Calculated properties

With r²SCAN with HSE06 band edges, we obtain for interstitial Ar in rutile SnO2 (remark: the carriers may be the host's own; a lower state may be missing; a further charge may be stable) a maximum stable charge state, q_max of 2 e and a q_min (lowest stable charge state) of 0.00 e.